Crystal & Space group & experimental value & Theory & Calculated Eg [eV] \\
\hline
rhombohedral germanium telluride & - & optical gap 0.8 eV (crystalline, approximate absorption edge, probably Burstein-shifted above the true gap) & HSE06 & 0.72 \\
ordered Hf0.25Zr0.75O2 & P-1, triclinic & - & GW (G₀W₀@r²SCAN) & 5.69 \\
Pd4Ag3Zn & I4/mmm & - & r²SCAN & 0.00 \\
Na2PbNpO6 & P21/c, monoclinic & - & HSE06 & 2.70 \\
K2PtO3 & P63/mcm, hexagonal & - & HSE06 & 3.71 \\
Ba2Pd3PtAs4 & P-4m2 & - & HSE06 & 0.00 \\
indium phosphate (InPO4) & I-4, tetragonal & InPO4 (orthorhombic, Cmcm): band gap 4.5 eV & HSE06 & 5.30 \\
La2FeSnO6 & R-3, rhombohedral & - & HSE06 & 3.02 \\
C2H7N & P21/c, monoclinic & - & r²SCAN+rVV10 & 5.63 \\
KPb(CO3)2 & C2/c, monoclinic & - & HSE06 & 0.00 \\
Yb2WO6 & P2/c, monoclinic & - & HSE06 & 4.42 \\
Ca4NBr5 & C2/m, monoclinic & - & HSE06 & 3.79 \\